Simulation summary

formula; symmetry; system; method; remark; result
ordered Mg₀.₅Zn₀.₅La₂O₄; Cmmm, #65; -; revTPSS; doubtful; reciprocal of the direction-averaged inverse hole effective mass 1.684 m0
MgZnCd4O6; P3m1; -; DFT (r2SCAN); -; reciprocal of the direction-averaged inverse hole effective mass 0.422 m0
CdH₂O₂; P-3m1, #164; nanosheet, 4 ML; r2SCAN+rVV10; doubtful; reciprocal of the direction-averaged inverse hole effective mass 1.055 m0
Mg₂CdPbF₈; I4/mmm, #139; -; DFT-PBEsol; -; "reciprocal of the direction-averaged inverse hole effective mass 2.562 m0; maximum zone-centre vibrational frequency of the computational cell 419.9 cm⁻¹"